Computed values

1. amorphous RuO2 film on Ru(0001) bearing 3.8 OH/nm² (model of the native oxide on Ru), reaction O-H* + Hf(NEtMe)4 → O-Hf(NEtMe)3* + HNEtMe (Hf(NEtMe)4 = tetrakis(ethylmethylamido)hafnium), supercell area 1.57 nm², p_gas = 10 Pa: transition-state theory on optB88-vdW//r2SCAN+rVV10 (remark: r2SCAN+rVV10 missed its lab check on sticking probabilities; a lower path may exist; a lower, reacted state exists; a structure isn't fully relaxed; assumes that the by-product leaves before the product settles; its electronic state is in doubt; one patch of a glass that a learned potential made; with estimated vibrations) log10 of the backward rate constant (s⁻¹) at 250 °C 7.1
2. pristine C54-TiSi2(001), reaction C4H9S* → C4H9* + S* at a full inhibitor layer of butanethiol (bound by BuSH → C4H9S* + H*; 5.1 per nm²), 1.57 nm² surface unit cell: transition-state theory on optB88-vdW//r2SCAN+rVV10 (remark: r2SCAN+rVV10 missed its lab check on layers' densities and losses; the products may lie far above their lowest places; the slab has a lower form; with estimated vibrations) log10 of the backward rate constant (s⁻¹) at 250 °C 9.0
3. bare Co(0001), reaction RuCp2 → C10H9Ru* + H* (by C-H scission; RuCp2 = bis(cyclopentadienyl)ruthenium), 0.84 nm² cell, gas at 10 Pa: transition-state theory on optB88-vdW//r2SCAN+rVV10 (remark: r2SCAN+rVV10 missed its lab check on sticking probabilities; a higher saddle may lie on the way; with estimated vibrations) log10 of the backward rate constant (s⁻¹) at 250 °C 5.8, log10 of the reactive uptake coefficient at 250 °C 0.0
4. OH-terminated hexagonal La2O3(0001) at a coverage of 10.0 OH nm⁻², reaction O-H* + HfCp(NMe2)3 → O-Hf(C5H5)(NMe2)2* + HNMe2 (HfCp(NMe2)3 = (cyclopentadienyl)tris(dimethylamido)hafnium), supercell area 1.20 nm², p_gas = 10 Pa: transition-state theory on ωB97M-V//r2SCAN+rVV10 (remark: r2SCAN+rVV10 missed its lab check on sticking probabilities; the slab has a lower form; the surface has many forms, and lower ones may exist) log10 of the backward rate constant (s⁻¹) at 250 °C 4.4, log10 of the reactive uptake coefficient at 250 °C -0.1
5. clean Mo(110), reaction MoF6 → MoF4* + F* + F* at a full inhibitor layer of pyridine (bound by pyridine → C5H4N* + ½ H2; 4.6 per nm²), supercell area 1.54 nm², p_gas = 10 Pa: transition-state theory on r2SCAN+rVV10 (remark: not checked against measurements; each molecule is taken to wait as the bound ion; from a constrained structure, not a true saddle; the inhibitors move aside, over an unknown barrier; the top may be a constrained point on the way into the layer; with estimated vibrations) log10 of the backward rate constant (s⁻¹) at 400 °C 4.4
6. amorphous WO3 with 4.1 OH per nm² (a model of tungsten's native oxide), carrying the product of O-H* + Ru(EtCp)(NC4H4) → O-Ru(EtCp)* + pyrrole, reaction Ru(EtCp)* + H2 → RuH* + EtCpH, supercell area 1.46 nm², p_gas = 10 Pa: transition-state theory on HSE06-D3(BJ)//r2SCAN+rVV10 (remark: not checked against measurements; a lower path may exist; one patch of a glass that a learned potential made; the reference surface relaxed to a lower form; with estimated vibrations) log10 of the backward rate constant (s⁻¹) at 250 °C 7.6
7. wurtzite-structure (B4) CoO(0001) with 5.7 bridging OH per nm², standing in for the native oxide of cobalt, reaction SiMe2(NMe2)2 → SiMe2(NMe2)* + NMe2* (SiMe2(NMe2)2 = bis(dimethylamino)dimethylsilane), supercell area 1.40 nm², p_gas = 10 Pa: transition-state theory on optB88-vdW//r2SCAN+rVV10 (remark: r2SCAN+rVV10 missed its lab check on sticking probabilities; this method nearly closes the oxide's gap) log10 of the backward rate constant (s⁻¹) at 250 °C 0.0
8. Ru(0001), with a full layer of H in fcc hollows, reaction MoOCl4 → MoOCl3* + Cl*, 1.01 nm² cell, gas at 10 Pa: transition-state theory on r2SCAN+rVV10 (remark: this method missed its lab check on sticking probabilities; another reaction may be faster; the saddle may be that of another motion) log10 of the backward rate constant (s⁻¹) at 250 °C 11.0
9. clean Ir(111), reaction Ru(EtCp)2 → Ru(EtCp)* + EtCp* (Ru(EtCp)2 = bis(ethylcyclopentadienyl)ruthenium), supercell area 1.02 nm², p_gas = 10 Pa: transition-state theory on r2SCAN+rVV10 (remark: this method missed its lab check on sticking probabilities; a higher saddle may lie on the way; crowded by its periodic images) log10 of the backward rate constant (s⁻¹) at 250 °C 3.2, log10 of the reactive uptake coefficient at 250 °C 0.0
10. distorted bare cubic TaN(100) surface, reaction [C4H9O3P]H* + MoCl5 → [C4H9O3P]MoCl4* + HCl at a full inhibitor layer of butylphosphonic acid (bound by BuPO3H2 → PC4H10O3* + ½ H2; 5.2 per nm²), supercell area 1.54 nm², p_gas = 10 Pa: transition-state theory on optB88-vdW//r2SCAN+rVV10 (remark: not checked against measurements; each molecule is taken to wait as the bound ion; the ideal slab's distortion is peculiar to this cell; with estimated vibrations) log10 of the backward rate constant (s⁻¹) at 400 °C 12.8, log10 of the reactive uptake coefficient at 400 °C -14.5
11. bare (100) face of TiN, reaction Si2Cl6 → Si(SiCl3)Cl2* + Cl* at a full inhibitor layer of butanethiol (bound by BuSH → C4H9S* + ½ H2; 5.6 per nm²), less one molecule per cell,, supercell area 1.78 nm², p_gas = 10 Pa: transition-state theory on rev-vdW-DF2//r2SCAN+rVV10 (remark: not checked against measurements; a product has no bond to the surface, and might desorb; from a constrained structure, not a true saddle; includes a rearrangement of the surface; other bonds change too; the inhibitors move aside, over an unknown barrier; the reference layer relaxed to a lower form; the top may be a constrained point on the way into the layer; with estimated vibrations) log10 of the backward rate constant (s⁻¹) at 400 °C 5.2
12. bare Ta(110), reaction RuO4 → Ru* + O* + O* + O* + O* (in which further bonds part too), 1.23 nm² cell, gas at 10 Pa: transition-state theory on r2SCAN+rVV10 (remark: this method missed its lab check on sticking probabilities; a higher saddle may lie on the way; a lower, reacted state exists; a structure isn't fully relaxed; other bonds change too) log10 of the backward rate constant (s⁻¹) at 250 °C -13.9, log10 of the reactive uptake coefficient at 250 °C 0.0
13. amorphous Ta2O5 with 4.7 OH per nm², reaction O-H* + Ru(cymene)(chd) → O-Ru(cymene)(chd·H)* (Ru(cymene)(chd) = (1,3-cyclohexadiene)(p-cymene)ruthenium), 1.27 nm² cell, gas at 10 Pa: transition-state theory on ωB97M-V//r2SCAN+rVV10 (remark: r2SCAN+rVV10 missed its lab check on sticking probabilities; a lower path may exist; one patch of a glass that a learned potential made; other bonds change too; the slab has a lower form) log10 of the backward rate constant (s⁻¹) at 250 °C 9.0
14. bare Rh(111), reaction MoO2Cl2 → MoO2Cl* + Cl* at a full inhibitor layer of butanethiol (bound by BuSH → C4H9S* + ½ H2; 7.0 per nm²), 0.99 nm² cell, gas at 10 Pa: transition-state theory on r2SCAN+rVV10 (remark: not checked against measurements; a product has no bond to the surface, and might desorb; an inhibitor lifts off the surface, over an unknown barrier; an unconfirmed saddle; includes a rearrangement of the surface; r2SCAN+rVV10's magnetism here may be an artefact; the inhibitors move aside, over an unknown barrier; with estimated vibrations) log10 of the backward rate constant (s⁻¹) at 400 °C 4.6
15. amorphous SiO2 with 4.1 OH/nm², reaction O-H* + Mo(MeCp)(CO)2(NO) → O-Mo(CO)2(NO)* + MeCpH (Mo(MeCp)(CO)2(NO) = dicarbonyl(methylcyclopentadienyl)(nitrosyl)molybdenum) at a full inhibitor layer of (dimethylamino)trimethylsilane (bound by SiMe3(NMe2) + H* → SiC3H9* + C2H7N; 2.8 per nm²), less one molecule per cell,, supercell area 1.45 nm², p_gas = 10 Pa: transition-state theory on rev-vdW-DF2//r2SCAN+rVV10 (remark: not checked against measurements; from a constrained structure, not a true saddle; includes a rearrangement of the surface; one patch of a glass that a learned potential made; the slab has a lower form; with estimated vibrations) log10 of the backward rate constant (s⁻¹) at 250 °C 8.9
16. Si0.5Ge0.5(100):OH,H with OH on Si and H on Ge in each dimer, alternating sides along the row, reaction OH* + aniline → NHPh* + H2O, supercell area 1.22 nm², p_gas = 10 Pa: transition-state theory on HSE06-D3(BJ)//r2SCAN+rVV10 (remark: r2SCAN+rVV10 missed its lab check on sticking probabilities; a higher saddle may lie on the way; one random arrangement of the alloy) log10 of the backward rate constant (s⁻¹) at 250 °C -0.8
17. amorphous HfO2 with 6.7 OH/nm², reaction O-H* + HfI4 → O-HfI3* + HI at a full inhibitor layer of bis(dimethylamino)dimethylsilane (bound by SiMe2(NMe2)2 + H* → SiC4H12N* + C2H7N; 1.7 per nm²), less one molecule per cell,, supercell area 1.19 nm², p_gas = 10 Pa: transition-state theory on ωB97M-V//r2SCAN+rVV10 (remark: not checked against measurements; from a constrained structure, not a true saddle; one patch of a glass that a learned potential made; other bonds change too; the top may be a constrained point on the way into the layer; with estimated vibrations) log10 of the backward rate constant (s⁻¹) at 250 °C 2.0
18. Ge(100)-2×1:H, with a single H on every dimer atom, reaction Ge-H* + MoCl5 → Ge-MoCl4* + HCl, supercell area 1.28 nm², p_gas = 10 Pa: transition-state theory on optB88-vdW//r2SCAN+rVV10 (remark: r2SCAN+rVV10 missed its lab check on sticking probabilities) log10 of the backward rate constant (s⁻¹) at 250 °C 9.0, log10 of the reactive uptake coefficient at 250 °C -0.1
19. bare W(110), reaction C4H9S* → C4H9* + S* at a full inhibitor layer of butanethiol (bound by BuSH → C4H9S* + ½ H2; 6.1 per nm²), 1.48 nm² cell: transition-state theory on rev-vdW-DF2//r2SCAN+rVV10 (remark: r2SCAN+rVV10 missed its lab check on layers' densities and losses; the products may lie far above their lowest places; with estimated vibrations) log10 of the backward rate constant (s⁻¹) at 250 °C 6.0
20. bare NiSi(010) surface, indexed in Pnma with b as the shortest axis, reaction MoO2Cl2 → MoO2Cl* + Cl*, supercell area 1.13 nm², p_gas = 10 Pa: transition-state theory on rev-vdW-DF2//r2SCAN+rVV10 (remark: this method missed its lab check on sticking probabilities; a higher saddle may lie on the way; its electronic state is in doubt; the path was followed in a higher electronic state; the saddle may be that of another motion; the slab has a lower form) log10 of the backward rate constant (s⁻¹) at 250 °C -1.1
21. clean Cu(111), reaction Al(iBu)3 → AlC8H18* + C4H8* + H* (in which further bonds part too; Al(iBu)3 = triisobutylaluminium), supercell area 1.48 nm², p_gas = 10 Pa: transition-state theory on rev-vdW-DF2//r2SCAN+rVV10 (remark: this method missed its lab check on sticking probabilities; a lower path may exist; other bonds change too) log10 of the backward rate constant (s⁻¹) at 250 °C 1.8
22. amorphous Al2O3 with 7.2 OH per nm², reaction O-H* + MoO2(acac)2 → O-MoO2(acac)* + Hacac (MoO2(acac)2 = bis(acetylacetonato)dioxomolybdenum) at a full inhibitor layer of acetylacetone (enol) (bound by Hacac + OH* → C5H7O2* + H2O; 3.6 per nm²), less one molecule per cell,, 1.11 nm² cell, gas at 10 Pa: transition-state theory on HSE06-D3(BJ)//r2SCAN+rVV10 (remark: not checked against measurements; from a constrained structure, not a true saddle; one patch of a glass that a learned potential made; the inhibitors move aside, over an unknown barrier; the slab has a lower form; the top may be a constrained point on the way into the layer; with estimated vibrations) log10 of the backward rate constant (s⁻¹) at 250 °C 5.7, log10 of the reactive uptake coefficient at 250 °C -10.0
23. AlN(0001), with NH2 on three in four of the top Al atoms and NH3 on the rest, carrying the product of N-H* + MoO2(acac)2 → N-MoO(OH)(acac)2*, reaction MoO(OH)(acac)2* + H2 → MoHO(OH)(acac)* + Hacac, supercell area 1.00 nm², p_gas = 10 Pa: transition-state theory on ωB97M-V//r2SCAN+rVV10 (remark: not checked against measurements; an unconfirmed saddle; the polar slab has an unscreened field; the precursor's own reaction is doubtful; the saddle covers only part of the step; with estimated vibrations) log10 of the backward rate constant (s⁻¹) at 250 °C 3.0
24. hydroxylated monoclinic ZrO2(-111) facet bearing 4.5 bridging OH groups per square nanometer, reaction O-H* + MoO2(acac)2 → O-MoO2(acac)* + Hacac (MoO2(acac)2 = bis(acetylacetonato)dioxomolybdenum), supercell area 1.33 nm², p_gas = 10 Pa: transition-state theory on rev-vdW-DF2//r2SCAN+rVV10 (remark: this method missed its lab check on sticking probabilities; with estimated vibrations) log10 of the backward rate constant (s⁻¹) at 250 °C -2.1, log10 of the reactive uptake coefficient at 250 °C -0.1
25. amorphous TiO2 with 4.1 OH per nm², reaction Mo(C6H6)2 → Mo(C6H6)* + C6H6, 1.46 nm² cell, gas at 10 Pa: transition-state theory on HSE06-D3(BJ)//r2SCAN+rVV10 (remark: r2SCAN+rVV10 missed its lab check on sticking probabilities; a lower path may exist; a spin crossing wasn't calculated; its electronic state is in doubt; one patch of a glass that a learned potential made; the saddle covers only part of the step; the saddle may be that of another motion) log10 of the backward rate constant (s⁻¹) at 250 °C 9.0
26. amorphous Si3N4 surface with 4.3 NH2 nm⁻² and 4.3 NH nm⁻², reaction N-H* + Hf(NMe2)4 → N-Hf(NMe2)3* + HNMe2 (Hf(NMe2)4 = tetrakis(dimethylamido)hafnium) at a full inhibitor layer of pinacolborane (bound by HBpin + H* → BC6H12O2* + H2; 1.7 per nm²), less one molecule per cell,, supercell area 1.16 nm², p_gas = 10 Pa: transition-state theory on r2SCAN+rVV10 (remark: not checked against measurements; its edge-sharing tetrahedra may be unusually reactive; one patch of a glass that a learned potential made; the slab has a lower form; with estimated vibrations) log10 of the backward rate constant (s⁻¹) at 250 °C 11.3, log10 of the reactive uptake coefficient at 250 °C -1.8
27. amorphous MoO3 with 4.1 OH per nm² (a model of molybdenum's native oxide), reaction Ru(tmm)(CO)3 → Ru(tmm)(CO)2* + CO (Ru(tmm)(CO)3 = tricarbonyl(trimethylenemethane)ruthenium) at a full inhibitor layer of aniline (bound by aniline + OH* → C6H6N* + H2O; 2.7 per nm²), less one molecule per cell,, 1.46 nm² cell, gas at 10 Pa: transition-state theory on r2SCAN+rVV10 (remark: not checked against measurements; a structure isn't fully relaxed; from a constrained structure, not a true saddle; one patch of a glass that a learned potential made; with estimated vibrations) log10 of the backward rate constant (s⁻¹) at 250 °C 5.8
28. Si(110):H with one Si–H bond per top-layer atom, reaction Si-H* + RuO4 → Si-(RuO4·H)*, supercell area 1.25 nm², p_gas = 10 Pa: transition-state theory on HSE06-D3(BJ)//r2SCAN+rVV10 (remark: r2SCAN+rVV10 missed its lab check on sticking probabilities; a lower path may exist; a lower, reacted state exists) log10 of the backward rate constant (s⁻¹) at 250 °C -19.4, log10 of the reactive uptake coefficient at 250 °C -1.6
29. bare CoSi2(111), ending in a Si-Co-Si trilayer, reaction C4H9S* → C4H9* + S* at a full inhibitor layer of butanethiol (bound by BuSH → C4H9S* + H*; 3.6 per nm²), 1.10 nm² cell: transition-state theory on r2SCAN+rVV10 (remark: this method missed its lab check on layers' densities and losses; the products may lie far above their lowest places; with estimated vibrations) log10 of the backward rate constant (s⁻¹) at 250 °C -9.0
30. amorphous InGaZnO4 with 6.9 OH/nm², reaction MoF6 → MoF5* + F* (with one of the surface's O pulled off it and onto the Mo), supercell area 1.16 nm², p_gas = 10 Pa: transition-state theory on rev-vdW-DF2//r2SCAN+rVV10 (remark: this method missed its lab check on sticking probabilities; a lower, reacted state exists; an approximate top, which may be no true saddle; one patch of a glass that a learned potential made; other bonds change too; the saddle covers only part of the step; the saddle may be that of another motion; the slab has a lower form; with estimated vibrations) log10 of the backward rate constant (s⁻¹) at 250 °C 10.4
31. hydroxylated w-ZnO(0001) with 5.6 bridging OH nm⁻², reaction MoCl5 → MoCl3* + Cl* + Cl* (in which further bonds part too), supercell area 1.08 nm², p_gas = 10 Pa: transition-state theory on HSE06-D3(BJ)//r2SCAN+rVV10 (remark: r2SCAN+rVV10 missed its lab check on sticking probabilities; a lower path may exist; other bonds change too; the polar slab has an unscreened field) log10 of the backward rate constant (s⁻¹) at 250 °C -3.0, log10 of the reactive uptake coefficient at 250 °C 0.0